| compound | symmetry | system | functional | remark | electron affinity (semilocal DFT) [eV] | E_vac − E_VBM (semilocal DFT) [eV] |
|---|---|---|---|---|---|---|
| YAsTe | Pnma | (101) surface plane | r2SCAN+rVV10 | - | 3.87 | 4.23 |
| BaZnF4 | Cmc21 | (010) surface plane | r2SCAN+rVV10 | - | 2.31 | 7.69 |
| AgCd3InS5 | P1 | (021) surface | r2SCAN+rVV10 | a learned potential puts a cut that couldn't be used 0.07 J/m² lower | 4.91 | 6.08 |
| Cu2ZnGeTe3S | Cm | (130) surface plane | r2SCAN+rVV10 | - | 4.50 | 4.60 |
| TlNbOI4 | C2 | (100) surface plane | r2SCAN+rVV10 | - | 5.41 | 6.01 |
| AgMg2GaS4 | I-42m | (110) surface plane | r2SCAN+rVV10 | from the mean of two faces 0.3 eV apart | 3.74 | 6.37 |
| Cd4BeTe5 | I-4 | (132) surface plane | r2SCAN+rVV10 | - | 3.97 | 5.53 |
| pyrite RuS2 | Pa-3 | (100) surface | r2SCAN+rVV10 | - | 4.49 | 5.54 |
| PbHfO3 | Pbam | (001) surface plane | DFT (r2SCAN) | - | 1.55 | 4.89 |
| Be2GeSiP4 | I-4 | (110) surface plane | r2SCAN+rVV10 | - | 4.62 | 5.67 |
| Y2Br3 | C2/m | (20-1) surface plane | r2SCAN+rVV10 | - | 3.04 | 3.85 |
| Ga4SnSb2Se | I-42m | (100) surface plane | r2SCAN+rVV10 | about 0.4 eV more on a face of like energy | 4.04 | 4.38 |